{"compound": "aqueous cleavage of the Si-Si bond of SiH(OH)-SiH2 in the ring SiH(OH)(SiH2)5 (a cluster model of amorphous silicon) by HF", "system": "with 3 extra explicit water molecules and 1 M etchant, via an associative route", "method": "r2SCAN-D4/SMD//B3LYP-D4", "remark": "this method missed its lab check", "ΔG_PC relative to isolated reactants (T = 25 °C) [kJ mol⁻¹]": -77.4}
{"compound": "aqueous SiH2(GeH3)-GeH3 + OH⁻ reaction (Si–Ge cleavage, SiGe cluster model)", "system": "with 2 extra explicit water molecules and 1 M etchant, via an associative route", "method": "ωB97M-V/SMD//B3LYP-D4", "remark": "this method missed its lab check", "ΔG_PC relative to isolated reactants (T = 25 °C) [kJ mol⁻¹]": -64.2}
{"compound": "Ga–P oxidation by H2O2(aq) in GaP modeled as the Ga(OH)2(H2O)-PH2 cluster", "system": "6 extra explicit H2O, [etchant] = 1 M, multistep oxidation pathway", "method": "LC-ωPBE-D3(BJ)/SMD//B3LYP-D4", "remark": "this method missed its lab check; includes the metal's uptake of water; the metal may hold too few waters", "ΔG_PC relative to isolated reactants (T = 25 °C) [kJ mol⁻¹]": -365.7}
{"compound": "the aqueous cleavage of the Si-Si bond of SiH2(SiH3)-SiH3 (a cluster model of silicon) by OH⁻", "system": "4 further explicit waters, etchant at 1 mol/L, associative path", "method": "DLPNO-CCSD(T)/CBS//B3LYP-D4 plus ωB97M-V/SMD solvation", "remark": "this method missed its lab check", "ΔG_PC relative to isolated reactants (T = 25 °C) [kJ mol⁻¹]": -69.1}
{"compound": "cleavage of the Si–N bond in the oxynitride cluster model Si(OSiH3)2(NH2)–NHSiH3 of silicon oxynitride by F⁻ and NH4⁺ in water", "system": "3 additional explicit water molecules, 1 M preassociated etchant, associative pathway", "method": "PBE0-D3(BJ)/SMD//B3LYP-D4", "remark": "this method missed its lab check", "ΔG_PC relative to isolated reactants (T = 25 °C) [kJ mol⁻¹]": -21.4}
{"compound": "cleavage of the Si–Sb bond between SiF3 and SbH2 by OH⁻ (aq), cluster model of antimony-doped Si", "system": "with 3 extra explicit water molecules and 1 M etchant, via an associative route", "method": "r2SCAN-D4/SMD//B3LYP-D4", "remark": "this method missed its lab check", "ΔG_PC relative to isolated reactants (T = 25 °C) [kJ mol⁻¹]": -142.0}
{"compound": "titanium silicate model compound SiF3-OTi(OH)3 undergoing Si–O cleavage by HF combined with H3O⁺ in aqueous medium", "system": "3 additional explicit water molecules, 1 M preassociated etchant, associative pathway", "method": "LC-ωPBE-D3(BJ)/SMD//B3LYP-D4", "remark": "this method missed its lab check; includes the metal's uptake of water; the metal may hold too few waters; forms with a further bridge, which can be much lower, were left out", "ΔG_PC relative to isolated reactants (T = 25 °C) [kJ mol⁻¹]": -27.3}
{"compound": "OH⁻-induced Si–Si cleavage of SiF3-SiH2SiH3 in water (cluster model for Si)", "system": "with 3 extra explicit water molecules and 1 M etchant, via an associative route", "method": "DLPNO-CCSD(T)/CBS//B3LYP-D4 plus ωB97M-V/SMD solvation", "remark": "this method missed its lab check", "ΔG_PC relative to isolated reactants (T = 25 °C) [kJ mol⁻¹]": -173.2}